Calculated properties

According to r2SCAN+rVV10, the reaction Br* + H* → HBr(g) (recombinative desorption) at the two atoms of one dimer (Si-Br and Si-H) on otherwise H-covered cubic SiC(001)-2×1 (3C polytype) (1.52 nm² supercell) (remark: not checked against measurements) has a reaction energy (to the separated products) of 3.98 eV.
At the r2SCAN on r2SCAN+rVV10 geometries level, the reaction Si-C + HBr → Si-Br + H-C of one molecule with one Si-C bond in CH₂-bridged OSG (SiCOH) with CH₂ at 25% of the bridging sites (modeled as Si₃₂C₁₆O₄₈H₃₂) (scission of one 1.87 Å bond chosen for its low-lying transition state, with 2 O and 2 C around the attacked silicon and 2 H and 2 Si around the leaving carbon, whose other bonds lie 108°, 108° and 120° from it) (remark: the same calculation in r2SCAN+rVV10 missed its lab check on reaction energies; the glass is a bond-switching model) shows a reaction energy (from the free gas and the empty glass, negative if favourable) of 0.42 eV.
At the rev-vdW-DF2 level, the elementary step MoF₅(ads) + H(ads) → MoF₄(ads) + HF(ads) on the Si-terminated (110) surface of Mo₅Si₃ (remark: this method puts whole depositions too far uphill) shows a reaction energy (each species adsorbed separately) of 1.32 eV.
According to RPBE//r2SCAN+rVV10, the ligand transfer F* + SiCl2(CH3)2 → Cl* + SiFCl(CH3)2, which hands Cl to a top Sc atom (originally bonded to 6 F) on ScF3(100) at its sixfold site (1.62 nm² cell) (remark: not checked against measurements; other bonds change too) has a reaction energy (from the separated reactants to the separated products) of -0.01 eV, a reaction energy (from the separated reactants to the adsorbed products, before desorption) of 0.00 eV and a desorption energy of the gaseous product of -0.01 eV.
According to r2SCAN+rVV10//rev-vdW-DF2, MoF₆* + Si* → MoF₅* + SiF* on tetragonal MoSi₂(110) with mixed Mo/Si termination (remark: this method puts whole depositions too far uphill) has a reaction energy (each species adsorbed separately) of -1.74 eV.
At the rev-vdW-DF2 level, the reaction SiI3OCH3* → SiI2OCH3* + I* on Si-terminated NbSi2(10-12) precovered with 11.7 O per nm² (1.53 nm² cell) (remark: not checked against measurements; the surface itself rearranges; the layer rearranges into a lower form than its reference; the layer rearranges into a higher form than its reference, and a lower one may exist; the layer has a lower arrangement that the search missed; may include a further rebuilding of the surface) shows a reaction energy (each species adsorbed separately) of -1.32 eV.
At the r2SCAN+rVV10 level, the etch step (*Si)2(*SiI)SiI + I(g) → Si-I-Si, with the radical bridging the two atoms whose bond has parted (I• breaking the Si-Si back bond) on Si(100)-(2×1) passivated with one I per dimer atom (two per dimer) (1.18 nm² supercell) (remark: not checked against measurements; includes the strain of a crowded layer; other bonds change too; without the halogen atom's spin-orbit coupling) shows a reaction energy (from the separated reactants to the product) of 0.98 eV.
According to rev-vdW-DF2 on r2SCAN+rVV10 geometries, the reaction Si-CH3 + H2S → Si-SH + CH4 of one molecule with one Si-CH3 bond in organosilicate glass (SiCOH) with CH3/Si = 1/3 (Si₃₀C₁₀O₅₅H₃₀ model) (one representative site, d(Si–C) = 1.84 Å, attacked Si bound to 3 O + 1 C, leaving C to 3 H + 1 Si, ∠Si–C–X = 107°, 113°, 114°) (remark: the same calculation in r2SCAN+rVV10 missed its lab check on reaction energies; the glass is a bond-switching model) has a reaction energy (from the free gas and the empty glass, with the by-product removed to the gas, negative if favourable) of -0.57 eV.
According to r2SCAN+rVV10, the reaction CH3* + H* → CH4(g) (recombinative desorption) at two neighbouring top atoms (In-CH3 and In-H) on otherwise H-covered InN(0001) (H on three top atoms in four, 1.30 nm² cell) (remark: not checked against measurements) has a reaction energy (to the separated products) of 0.44 eV.
At the PBE0-D3(BJ) on r2SCAN+rVV10 geometries level, the reaction Si-O + HF → Si-F + H-O of one molecule with one Si-O bond in Na₂Si₂O₅ in the amorphous state (on average for 3 bonds taken as representative) (remark: the same calculation in r2SCAN+rVV10 missed its lab check on reaction energies; a learned potential made the glass; the search is unsure in glasses with a metal) shows a reaction energy (from the free gas and the empty glass, negative if favourable) of 0.02 eV.
At the r2SCAN on r2SCAN+rVV10 geometries level, the reaction In-O + H2 → In-H + H-O of one molecule with one In-O bond in InGaZnO₄ in the amorphous state (site: one bond selected for low TS energy, length: 2.2 Å, attacked In neighbours: 5 O, leaving O neighbours: 2 Zn + 2 In, angles to the bond at O: 103°, 104°, 105°) (remark: the same calculation in r2SCAN+rVV10 missed its lab check on reaction energies; a learned potential made the glass; other bonds change too; the search is unsure in glasses with a metal; reducing the cations instead may be far more favourable; includes a lasting rearrangement of the glass) shows a reaction energy (from the free gas and the empty glass, negative if favourable) of 0.00 eV.
According to ωB97M-V//r2SCAN+rVV10 with a CCSD(T) cluster correction, the etch step (*O)3Si(OH) + HF(g) → (*O)2SiF(OH) + *OH (HF breaking the Si-O back bond, with a neighbouring group of the surface as the proton's relay) on amorphous SiO₂ surface bearing 4.1 OH per square nanometre (site with one Si atom initially bonded to four O atoms (1.60, 1.63, 1.64, 1.64 Å), 1.45 nm² surface cell) (remark: not checked against measurements; one patch of a glass that a learned potential made; one site of one small amorphous model; the surface is metastable, as it has a lower form) has a reaction energy (from the separated reactants to the product) of 0.12 eV.